Compound; Symmetry; System; Method; Remark; DOS near EF (about ±0.4 eV) [states/eV per atom]
MoN; P6₃/mmc; -; DFT-PBEsol; -; 0.407
Cu₃SbSe₄; I4̄2m; As incorporated on the Sb sublattice (AsSb), sublattice concentration 1/4; DFT (LDA); -; 0.380
Ta₂Te₃; -; ultrathin sheet; DFT-HSE06; -; 0.288
Ba2AuIn3Al4; P-4m2; Si substituting for In (4-fold site), 16.7% Si; DFT-HSE06; doubtful; 0.278
CaScB₄; P6/mmm; Zr incorporated on the Sc sublattice (ZrSc), sublattice concentration 1/4; r²SCAN+rVV10; -; 0.227
WAl₁₂; Im3̄; Ti incorporated on the Al sublattice (TiAl), doped with 2.08% titanium; r²SCAN+SOC; -; 0.341
La₇Ir₃; P6₃mc; neutral La vacancy (VLa) (site 1 of 3), 40-atom simulation cell; DFT-HSE06; -; 0.866
LaIr₂SnSb; Cmme; Ga incorporated on the Sn sublattice (GaSn), sublattice concentration 1/6; DFT-r2SCAN; -; 0.566